| Crystal | Symmetry | System | Functional | Remark | Result |
|---|---|---|---|---|---|
| zinc-blende SiC | - | vanadium-on-C substitution, q = +1, spin moment 2 μB, V relaxed off-site into an interstitial-vacancy-like configuration, defect density 1e20 cm⁻³, without phonon-carrier scattering | r²SCAN + T-matrix and Boltzmann transport | this method missed its lab check on dopants that give free carriers; leaves out scattering by the defect's spin or reorientation | average mass-only phonon-defect scattering rate at 2 THz 0.14 ns⁻¹; average mass-only phonon-defect scattering rate at 3 THz 0.82 ns⁻¹; average mass-only phonon-defect scattering rate at 4 THz 3.4 ns⁻¹; average mass-only phonon-defect scattering rate at 6 THz 40 ns⁻¹; average mass-only phonon-defect scattering rate at 8 THz 110 ns⁻¹; average mass-only phonon-defect scattering rate at 12 THz 41 ns⁻¹ |
| ZnInGaO4 | R3m | Ag on In's site, ordered model, neutral, 2 unpaired electrons, 1e20 defects/cm³ | PBEsol (partly with r²SCAN force constants) + T-matrix and Boltzmann transport | the same calculation in r2SCAN missed its lab check; leaves out scattering by the defect's spin or reorientation; the change in the bonds probably reaches beyond the atoms calculated; the real, disordered material conducts heat much less well | average mass-only phonon-defect scattering rate at 0.5 THz 6.4e-05 ns⁻¹; average mass-only phonon-defect scattering rate at 1 THz 0.0010 ns⁻¹; average mass-only phonon-defect scattering rate at 1.5 THz 0.0058 ns⁻¹; average mass-only phonon-defect scattering rate at 2 THz 0.019 ns⁻¹; average mass-only phonon-defect scattering rate at 3 THz 1.5 ns⁻¹; average mass-only phonon-defect scattering rate at 4 THz 0.47 ns⁻¹ |